Simulation summary

r2SCAN on r2SCAN+rVV10 geometries predicts that an N atom (bonded to H and 2 Si) of intact adsorbed SiMe3(NHSiMe3) on bare Rh(111) surface (adsorbate coverage of 1.01 per nm²) (remark: at best metastable, as a reacted form is lower) has a net Bader charge of the nitrogen atom in the ground state of -1.97 e, a Bader atomic charge q(N) in the core-hole final state, hole charge counted of -1.59 e and an increase in the adsorbate's Bader electron population with the core hole (an overestimate of the charge transfer) of 0.36. r2SCAN + Landauer transport gives interstitial B at the Σ9(221)[1-10] STGB in CsCl-type RuAl (number of solute atoms per unit GB area = 1.25 nm⁻²) (remark: this method missed its lab check on pure metals' clean boundaries; may not be converged) a change in specific resistance relative to the clean grain boundary of 0.148 fΩ m², an areal resistance of 0.998 fΩ m², a R̄ of 57.9 % and a G/A (Landauer) of 0.5802 ×10¹⁵ S/m². RPBE on r2SCAN geometries predicts that Pb substituting for Ru at the (10-12) coherent twin boundary in ruthenium (Ru) (No. 194) (remark: not checked against measurements; the reference site may not be converged) has a segregation energy at the smaller site in the fault plane (negative = bound) of 0.119 eV and a ΔE_seg (most favorable site near the fault, negative = segregation favored) of -0.761 eV. r2SCAN+rVV10 gives polar orthorhombic Pca2₁ ZrO2 with Y on an Zr site paired with a vacant O site at the 180° domain wall on (100) (with the tetragonal pattern reversed and the polar layers in register, charge +1, defect at (0, 0, 0) and (0.25, -0.25, 0.25) of the non-polar parent's cell, 3-fold O site, one defect per 51 Å² of wall, wall moving with oxygen crossing the cation plane) (remark: not checked against measurements) a pristine-wall migration barrier for the same area of wall of 0.077 eV. r2SCAN+rVV10//rev-vdW-DF2 gives CH3CH(CH2)NC(CH3)NCH(CH3)CH3 on the Al/Ni-terminated (110) surface of NiAl (remark: the same calculation in rev-vdW-DF2 missed its lab check) a formation energy E_f with respect to gaseous CH4, NH3 and H2 of 6.91 eV. binary-encounter-Bethe (BEB) theory on Hartree-Fock orbitals with an ωB97M-V threshold predicts that gaseous RuI (name: ruthenium monoiodide) (remark: not checked against measurements; Hartree-Fock's electronic state may differ from DFT's) has a Maxwellian EII rate coefficient at kT_e = 2 eV of 1.1e-15 m³/s, a Maxwellian EII rate coefficient at kT_e = 3 eV of 6.3e-15 m³/s, a Maxwellian EII rate coefficient at kT_e = 5 eV of 3e-14 m³/s and a Maxwellian EII rate coefficient at kT_e = 10 eV of 1.1e-13 m³/s. r2SCAN with spin–orbit coupling + Boltzmann transport with a constant relaxation time predicts that HfCuSiAs (P4/nmm) (r2SCAN structure) (remark: the same calculation in r2SCAN missed its lab check on Hall coefficients for a constant mean free path; a component's sign depends on the scattering that is assumed; so anisotropic that a polycrystal's value can lie far from the mean) has a low-field ordinary Hall constant at 295 K for a field applied along the a direction (positive if hole-like) of -2.56 ×10⁻¹⁰ m³/C, a normal Hall coefficient at 295 K in a weak magnetic field parallel to c (negative for n-type conduction) of 5.03 ×10⁻¹⁰ m³/C and an ordinary Hall coefficient R_0 in the weak-field limit at 295 K, averaged over directions (negative for electron-like carriers) of -0.032 ×10⁻¹⁰ m³/C. RPBE//r2SCAN+rVV10 predicts that a full inhibitor layer of hexanethiol (bound by HexSH → C6H13S* + ½ H2) on clean TiN(100) surface (surface cell area 1.78 nm², 5.6 molecules nm⁻²) (remark: r2SCAN+rVV10 missed its lab check on layers' densities and losses) has a mean ΔE_rxn per molecule of 0.16 eV and a reaction energy for returning the most weakly bound molecule to the layer of 1.52 eV. HSE06 on r2SCAN geometries predicts that an H atom (of a hydroxyl; nearest O at 0.987 and 1.77 Å; its O has Ga at 2.00 Å (which has 5 O), In at 2.17 Å (6 O)) at interstitial H (charge -1; as a hydroxyl; nearest metals Ga at 2.4 Å, In at 2.5 Å, In at 2.8 Å, In at 3.2 Å and Zn at 3.3 Å) in amorphous InGaZnO4 generated with a cooling rate of 3 K/ps (remark: such values missed their lab check, which had only other elements; a learned potential made the glass; it may ionize in a larger cell; metals trap two of the electrons, and in HSE06 such forms are almost never as stable as charge +1; includes a lasting rearrangement of the glass) has a ²H QCC (C_Q) of 0.225 MHz and a η (EFG) of 0.11. r2SCAN with HSE06 band edges gives the point defect Cr_In in wurtzite indium nitride (remark: a further charge may be stable; this method missed its lab check) a maximum stable charge state of 3 e and a lower end of the stable charge-state range of 0.00 e. r2SCAN-D4//ωB97X-D3(BJ) predicts that dissociative electron attachment to gas-phase (CF3)2C=CH2 giving F⁻ + CF3C(CF2)CH2 (parent molecule: hexafluoroisobutene) (remark: not checked against measurements) has a reaction threshold energy from thermochemistry at 0 K of 1.32 eV. ωB97M-V//ωB97X-D3(BJ) gives the gas-phase dissociative electron attachment e⁻ + TiMeCl → TiMe + Cl⁻ (remark: not checked against measurements) a reaction threshold energy from thermochemistry at 0 K of 1.39 eV.